First-principles data

## aqueous half-reaction [MoO3F(H2O)]⁻ + H2O + e⁻ ⇌ [MoOF(OH)4]²⁻
r2SCAN-D4/SMD//B3LYP-D4 with no outer waters and a literature proton hydration energy results
remark: the same calculation in ωB97M-V/SMD missed its lab check; the method's mean absolute error on like measurements is 0.26 V
E°_red (vs. SHE): -1.35 V

## gaseous Ir(C5Me5)(CO), name: carbonyl(pentamethylcyclopentadienyl)iridium
PBE0-D3(BJ)//ωB97X-D3(BJ) results
remark: not checked against measurements; a ground state's spin is unsure
VIE: 6.30 eV
adiabatic ionization energy (AIE): 6.12 eV
VEA: 1.01 eV
EA_adiab: 1.29 eV

## Cu3Al [Pmmn], 0.2 at.% excess Cu, with the a axis shorter than b
PBEsol + transition-state theory with r2SCAN vibrations results
remark: the same calculation in r2SCAN missed its lab check on diffusion in compounds; leaves out a mechanism that could be faster; a lower path may exist
activation energy for net-transport (not tracer) diffusion of Cu along the b axis at 300 °C: 1.98 eV
log₁₀ of the b-axis Cu diffusivity for net mass transport (not the tracer diffusivity) in cm²/s at 100 °C: -27.4
log₁₀ of the b-axis Cu diffusivity for net mass transport (not the tracer diffusivity) in cm²/s at 300 °C: -18.1
log₁₀ of the b-axis Cu diffusivity for net mass transport (not the tracer diffusivity) in cm²/s at 400 °C: -15.5

## (101)-oriented α-cristobalite SiO₂ with 4.9 single surface silanol groups per square nanometer, etch step (*O)3SiCl + HF(g) + H2O(g) → (*O)3SiF + HCl(g) + H2O(g) (HF replacing Cl, with H2O as the proton's relay), 1.63 nm² cell
r2SCAN+rVV10 results
remark: not checked against measurements
E(slab with both reactants co-adsorbed) − E(slab) − ΣE(isolated molecules): -1.30 eV
E(separated products) − E(separated reactants): -0.43 eV
reaction energy ΔE at the most favourable site found (isolated reactants to isolated products): -0.53 eV

## atomic O adsorbed on Ru/Si-terminated CsCl-type RuSi(110)
rev-vdW-DF2 results
remark: this method missed its lab check
E_form using H₂O gas and H₂ gas as references: -0.23 eV

## amorphous Al₂O₃ with 7.2 OH per 100 Å² of surface, reaction AlMe3 → AlMe2* + Me* (AlMe3 = trimethylaluminium) at a full inhibitor layer of acetic acid (bound by AcOH + OH* → C2H3O2* + H2O; 5.4 per nm²), less one molecule per cell,, 1.11 nm² cell, gas at 10 Pa
transition-state theory on HSE06-D3(BJ)//r2SCAN+rVV10 results
remark: not checked against measurements; from a constrained structure, not a true saddle; one patch of a glass that a learned potential made; other bonds change too; the product can fall back, so it assumes a further step that takes 1 s; the reference layer relaxed to a lower form; the slab has a lower form; with estimated vibrations
log10 of the net rate per site in s⁻¹ at 150 °C, ignoring competing reactions: -20.9
log10 of the net rate per site in s⁻¹ at 250 °C, ignoring competing reactions: -18.0
log10 of the net rate per site in s⁻¹ at 350 °C, ignoring competing reactions: -17.6

## amorphous In2O3, O atom (bonded to 3 In at 2.12 to 2.13 Å), defect-free, quenched sample 4
r²SCAN results
remark: such values missed their lab check; a learned potential made the glass
NQCC C_Q for ¹⁷O: 2.62 MHz
asymmetry parameter η of the electric field gradient tensor: 0.44

## low-density amorphous structure of InGaZnO₄ at 5.24 grams per cubic centimetre, O atom (bonded to 2 In and 1 Ga at 1.80 to 2.20 Å), defect-free, quenched sample 3
r²SCAN results
remark: such values missed their lab check; a learned potential made the glass
NQCC C_Q for ¹⁷O: 4.33 MHz
asymmetry parameter η of the electric field gradient tensor: 0.65